DFT results

(101)-oriented α-cristobalite SiO2 with a single-silanol surface concentration of 4.9 × 10¹⁴ cm⁻², C atom (in C9H23HfN3; bonded to 3 H and N; C-N 1.46 Å) of the adsorbed product of the step O-Hf(NEtMe)3* + H → O-Hf(NEtMe)2(NMeCHMe)* + H2 (earlier: Hf(NEtMe)4 binds at O-H and loses NEtMe as HNEtMe), adsorbed at a surface density of 0.61 × 10¹⁴ per cm² by r2SCAN on r2SCAN+rVV10 geometries (remark: the product may have lower forms) => Bader atomic charge q(C) in the electronic ground state 0.32 e, final-state Bader charge of C, including the core-hole charge -0.77 e, Bader electrons gained by the adsorbate upon core-hole creation (overestimates the charge transfer) 0.10